BaYCuTe2Se [Cmcm], substitutional Mg impurity at the Y site (MgY), under the most favorable growth conditions for the defect; r²SCAN+rVV10 with HSE06 band edges; midgap formation energy: 0.45 eV
SrCuTeF [P4/nmm], substitutional N impurity at the Te site (NTe), under the most favorable growth conditions for the defect; r²SCAN with HSE06 band edges; midgap formation energy: 3.34 eV
high-temperature GeS2, Ge vacancy (VGe), 4e (0.34, 0.5, 0.7), under optimal growth conditions for forming this defect; r²SCAN+rVV10 with HSE06 band edges (remark: further charges may be stable); midgap formation energy: 2.07 eV
BaLa5Te8 [I-4], (101) surface, ending in Te over La and 2 Te; r²SCAN+rVV10; workfunction: 3.70 eV
Ba7Al4Sb9 [Pmmn], (010) surface, Ba termination above Sb and Ba2AlSb2; r²SCAN+rVV10; surface energy γ: 0.62 J/m²
SiGeON2 [Cmc2_1], randomly mixed alloy; r2SCAN; heat of formation: -1.23 eV per atom
Si0.733Tc0.267C [F-43m], randomly mixed alloy; r2SCAN; cell volume per atom: 10.9 Å³ per atom
pyrite-type SnO2, Sn self-interstitial (Sn_i); HSE06; transition level ε(+2/+1) measured from the VBM: 2.54 eV; transition level ε(+2/+1) measured down from the CBM: 0.02 eV; transition level ε(+1/0) measured from the VBM: 2.57 eV; donor ionization energy (+1/0): 0.00 eV
YRh2Si2 [I4/mmm], (103) surface, Rh termination above Si; r2SCAN; outward displacement of the outermost Rh atoms relative to the slab centre: -0.22 angstrom
stannite Cu2CdGeSe4, substitutional Co impurity at the Cu site (CoCu), under the most favorable growth conditions for the defect; r²SCAN with HSE06 band edges (remark: further charges may be stable); formation energy in the +1 charge state with the Fermi level at the valence band maximum: 0.03 eV; formation energy in the 0 charge state with the Fermi level at the valence band maximum: 0.82 eV; formation energy in the -1 charge state with the Fermi level at the valence band maximum: 2.54 eV
NiSnF6 [R-3], (10-14) surface, half a layer of F termination above half a layer of F and NiSnF2, from the bulk band edges; r²SCAN+U; ionization energy: 9.96 eV
2H-VS2 [P63/mmc]; r²SCAN+rVV10; V–S nearest-neighbor distance: 2.36 angstrom
ZnSnGe2Cl8 [P-1]; HSE06; calculated monolayer band gap: 4.03 eV
MgScGaO4 [Imma], Mg on the Sc site (MgSc); r²SCAN with HSE06 band edges (remark: further charges may be stable); no-phonon line energy for electron trapping by the defect in charge state 0: 3.49 eV; structural relaxation energy after a defect of charge 0 captures an electron: 1.28 eV; mean phonon energy of the q → q − 1 electron-capture transition with q = 0: 55 meV; lower limit of the Huang-Rhys parameter for electron capture at q = 0: 23.2; classical barrier for electron capture by multiphonon emission at a center of charge 0: 0.95 eV; photoluminescence peak energy for radiative recombination of a conduction-band electron with the defect in charge state 0: 2.21 eV
double perovskite Ca2AlTaO6, (001) surface, 2 O termination above AlTa, from the bulk band edges; HSE06; ionization energy: 7.38 eV
β-Si3N4, O–Si defect pair (ON–SiN); PBE0 (remark: the host may rearrange around O_N(0)); pairing energy (O_N⁰ + Si_N⁻¹ ⇌ (O_N-Si_N)⁻¹, positive means attraction): 0.93 eV